{"formula": "Ra4SrH10", "sg": "R-3m", "xc": "r²SCAN shifted to the HSE06 gap", "long-wavelength index of refraction": 1.82, "electronic dielectric constant": 3.32, "refractive index n (λ = 589 nm)": 1.90, "Δn (long-wavelength limit)": 0.001, "optical birefringence at 589 nm": 0.002, "lowest photon energy with direct absorption coefficient α_dir ≥ 1 μm⁻¹ [eV]": 2.89}
{"formula": "Ba3Pt3In", "sg": "C2/m", "xc": "DFT-r2SCAN", "heat of formation [eV atom⁻¹]": -0.82}
{"formula": "La2Ir3PdAl4", "sg": "P-4m2", "xc": "DFT-r2SCAN", "optical absorption per unit volume of a small spherical particle in water between 400 and 700 nm [μm²/μm³]": 16, "optical absorption per unit volume of a small spherical particle in water between 700 and 1350 nm [μm²/μm³]": 6.1}
{"formula": "Ag2CO3", "sg": "P21/m", "xc": "DFT-r2SCAN", "heat of formation [eV atom⁻¹]": -0.85, "observed": "formation enthalpy = -506.14 kJ/mol (298 K)"}
{"formula": "Sr2Ni5Cu12", "sg": "R-3m", "xc": "DFT-r2SCAN", "density of electronic states at ε_F [per eV per atom]": 0.44}
{"formula": "Na3La2YSe6", "sg": "C2/m", "xc": "r²SCAN+rVV10", "mean Na Bader volume [Å^3]": 9.8, "mean La Bader volume [Å^3]": 21.7, "mean Y Bader volume [Å^3]": 15.5, "mean Se Bader volume [Å^3]": 39.5}
{"formula": "Sc2Zn2In", "sg": "Cmmm", "xc": "DFT-r2SCAN", "average volume per atom [Å3/atom]": 19.2}
{"formula": "La3Rh7P2", "sg": "Cmmm", "xc": "DFT-r2SCAN", "electron occupation of the 5d subshell per lanthanum atom": 2.1, "centroid of the occupied La 5d PDOS (E_F = 0) [eV]": -2.72, "electron occupation of the 4f subshell per lanthanum atom": 0.2, "centroid of the occupied La 4f PDOS (E_F = 0) [eV]": -1.90, "electron occupation of the 4d subshell per rhodium atom": 8.3, "centroid of the occupied Rh 4d PDOS (E_F = 0) [eV]": -2.38}
{"formula": "Li8TcO6", "sg": "R-3", "xc": "DFT-HSE06", "calculated lowest direct bandgap [eV]": 3.52}
{"formula": "CmAt3", "sg": "R-3", "xc": "r²SCAN+rVV10", "electron DOS effective mass [m₀]": 26, "effective density of states in the conduction band at 300 K [cm⁻³]": 3.2e+21, "gap to the next-higher conduction band in the same spin channel [eV]": 0.01, "valence-band hole effective mass [m₀]": 1.0, "valence band DOS mass [m₀]": 1.3, "N_V (300 K) [cm⁻³]": 3.9e+19}
{"formula": "Zr2Ni2In", "sg": "Cmmm", "xc": "DFT-r2SCAN", "mean Zr Bader volume [Å^3]": 15.1, "mean Ni Bader volume [Å^3]": 16.1, "mean In Bader volume [Å^3]": 25.6}
{"formula": "MgZrCu", "sg": "I4mm", "xc": "DFT-r2SCAN", "position of the reflectivity dip [nm]": 510, "dip reflectance [%]": 43}